In experiments on Y (P63/mmc), the resistivity is 72 μΩ cm (α, hcp, in the basal plane, 298 K), the resistivity is 34.6 μΩ cm (hexagonal, single crystal, along c, 298 K) and the electron–phonon coupling constant is 0.3 (α). hcp Y in P63/mmc was studied in DFT-PBEsol (remark: doubtful), where its ab-plane electron-phonon resistivity at 300 K equals 70.69 micro-ohm cm, its phonon-limited electrical resistivity ρ_c at 300 K equals 32.57 micro-ohm cm, its λ_ep equals 0.667 and its electronic mean free path at T = 300 K equals 2.169 nm.
Mo3Cu in Pm-3m was studied in DFT (LDA), where its volume equals 14.0 Å3/atom.
In experiments on unstrained TiN (rock-salt (B1), Fm-3m), the band gap is 0 eV (a metal, no gap). Within DFT (r2SCAN), titanium mononitride in Fm-3m (in the unit cell of HfN) is found to have a theoretical band-gap energy of 0.00 eV.
InGaAlP3 in P3m1 was studied in DFT-PBEsol, where its reciprocal of the direction-averaged inverse hole effective mass equals 0.236 m_e.